Computed values

Formula & Functional & Result \\
\hline
tetragonal Gd$_{2}$BiO$_{2}$ (001) on top of cubic CaS (100), lattice match 2 & r2SCAN+rVV10 & smallest cross-interface atomic separation 2.78 Å; interface dipole potential step ΔV 0.702 eV \\
orthorhombic Ga (111) on top of rhombohedral B$_{6}$As (01-12) & r2SCAN+rVV10 & smallest cross-interface atomic separation 2.08 Å; interface dipole potential step ΔV -0.436 eV \\
tetragonal In (001) on top of cubic CdO (100) & r2SCAN+rVV10 & smallest cross-interface atomic separation 2.39 Å; interface dipole potential step ΔV 0.394 eV \\
P4/mmm TiAlN2(001) [rock salt (100)] on Fd-3m MgAl2O4(100) & r2SCAN+rVV10 & smallest cross-interface atomic separation 1.86 Å \\
hexagonal Zn (0001) on top of hexagonal AlN (10-10) & r2SCAN+rVV10 & smallest cross-interface atomic separation 2.00 Å; interface dipole potential step ΔV 0.450 eV \\
tetragonal In (101) on top of tetragonal CuAlS$_{2}$ (101) & r2SCAN+rVV10 & smallest cross-interface atomic separation 2.61 Å; interface dipole potential step ΔV -0.557 eV \\
P63/mmc Ti(10-10) on Pm-3m BaZrO3(100) & r2SCAN+rVV10 & smallest cross-interface atomic separation 1.94 Å; interface dipole potential step ΔV 1.04 eV \\
hexagonal LaCu$_{2}$ (10-11) on top of cubic NaCl (100) & r2SCAN+rVV10 & smallest cross-interface atomic separation 2.94 Å; interface dipole potential step ΔV 0.754 eV \\
Pm-3m ScPd3(100) on Fm-3m KBr(100) & r2SCAN+rVV10 & smallest cross-interface atomic separation 2.89 Å; interface dipole potential step ΔV 1.67 eV \\
cubic Pt (100) on top of tetragonal Ba$_{2}$ZrO$_{4}$ (001) & r2SCAN+rVV10 & smallest cross-interface atomic separation 2.09 Å; interface dipole potential step ΔV 4.01 eV \\
tetragonal WO$_{3}$ (001) on top of rhombohedral LaAlO$_{3}$ (01-12) & r2SCAN+rVV10 & smallest cross-interface atomic separation 1.91 Å \\
orthorhombic GdAlO$_{3}$ (100) on top of trigonal SiO$_{2}$ (10-10), lattice match 2 & r2SCAN+rVV10 & smallest cross-interface atomic separation 1.59 Å \\